First-principles data

Calculations on the (010) face of orthorhombic Au<sub>3</sub>Pd<sub>2</sub>La<sub>3</sub> [Cmcm] (slab thickness = 10.5 Å) with HISS (remark: doubtful: it includes the strain energy of another functional's geometry) yield a surface energy of 0.92 J/m².
With r2SCAN, we obtain for a copper-on-palladium substitution (site 3 of 7) in orthorhombic Pd<sub>13</sub>Fe<sub>3</sub> [Amm2] (1 out of 26) a density of states within about 0.4 eV of the Fermi level of 0.720 states/eV per atom, a spin polarisation near the Fermi level of -47.80 % and a largest spin moment on one atom of 3.579 μB.
With HSE06, we obtain for the (11-20) face of rhombohedral HgSbAs [R3m] (slab thickness = 5.8 Å) (remark: doubtful) a computed smallest direct gap of 0.409 eV.
Calculations on a neutral chlorine vacancy in tetragonal AgCsBr<sub>2</sub>Cl [I4/mmm] (supercell size: 30 atoms) with r2SCAN (remark: doubtful) yield a net spin moment of the cell of 0.496 μB and a largest spin moment on one atom of 0.080 μB.
Calculations on monoclinic ordered Mg<sub>0.4</sub>Cd<sub>0.1</sub>Hg<sub>0.5</sub>Te [C2] with r2SCAN yield a hole mass (harmonic mean over directions) of 0.203 m_e and an energy of mixing from Mg2Cd3Te5 and Mg2Hg3Te5 in the I-4m2 structure of 1.127 meV/atom.
With PBEsol, we obtain for Bi substituting for S in a sheet of GdSI (1 in 12) a largest spin moment on one atom of 6.943 μB.
With PBEsol, we obtain for the (101) face of tetragonal In<sub>4</sub>ZnPd [P4/mmm] (slab thickness = 7.4 Å) a surface energy of 0.73 J/m².
Calculations on the (11-20) surface of CsScS2 [R3m] (17.2 Å film) with MGGAC yield a computed smallest direct gap of 2.540 eV.